Computed values

When Cd₂HgF₆ (space group P3̄m1, #164) (-3% biaxial strain in the (0001) plane) is calculated with DFT-r2SCAN, the cell length a is 3.741 Å, the c-axis lattice parameter is 9.897 Å, the ρ_calc is 7.467 g/cm3, the nearest-neighbor distance averaged over all atoms is 2.322 Å, the minimum first-shell distance around Cd is 2.309 Å and the maximum first-shell bond length around cadmium is 2.423 Å.
We ran DFT (LDA) on a 2D sheet of PtSSe (+1% biaxial strain in its plane) and found that its electron affinity (EA) is 4.69 eV.
When PdPt₂NiSi₄ (space group Pm, #6) (on the lattice of CoPt2NiSi4) is calculated with DFT-r2SCAN, the electronic density of states near the Fermi level (within about 0.2 eV) is 0.259 states/eV per atom.
We ran DFT-PBE on La₄PbSb₂ (space group I4̄2d, #122) and found that its cell length a is 9.775 Å, its c-axis lattice parameter is 9.793 Å, its ρ_calc is 7.143 g/cm3, its nearest-neighbor distance averaged over all atoms is 3.242 Å, its minimum first-shell distance around La is 3.236 Å and its maximum first-shell bond length around lanthanum is 3.832 Å.
We ran DFT (LDA) on ordered Zr₀.₅Hf₀.₅Si (space group Pmmm, #47) and found that its E_f is -0.59 eV atom⁻¹.
We ran PET-MAD-S 1.6 (machine-learned potential) on ordered Ba₀.₅Sr₀.₅FI (space group R3̄m, #166) (remark: without LO-TO splitting) and found that its highest phonon wavenumber at q = 0 (without LO–TO splitting) is 219 cm⁻¹.
We ran r2SCAN+rVV10 on In2NP (space group Pmc21) (+2% uniaxial strain along [100]) and found that its frequency of the lowest Γ-point optical mode (negative values denote imaginary frequencies) is 60.43 cm⁻¹.
We ran DFT-PBEsol on GeZrO₄ (space group P2₁/c, #14) (remark: doubtful: it includes the strain energy of another functional's geometry) and found that its E_f is -2.54 eV atom⁻¹.
When ordered Ga₀.₇₅Al₀.₂₅Sb (space group P3m1, #156) is calculated with HSE06@PBE, the calculated minimum direct band gap is 0.719 eV.
When BiSbSe₂Te (space group R3m, #160) is calculated with PBE+D3(BJ), the elastic stiffness c13 is 26.32 GPa, the elastic stiffness c33 is 47.80 GPa and the elastic stiffness c44 is 33.16 GPa.
We ran MACE-MPA-0 (machine-learned potential) on B2 NiMn and found that its VRH shear modulus G is 67.33 GPa, its polycrystalline Young's modulus (Hill) is 177.0 GPa and its Poisson's ratio (Voigt–Reuss–Hill average) is 0.315.
We ran RPBE on Sr₂RuNbO₆ (space group C2/m, #12) (+1.6% biaxial strain in the (001) plane, other dimensions held) and found that its calculated energy band gap is 0.00 eV.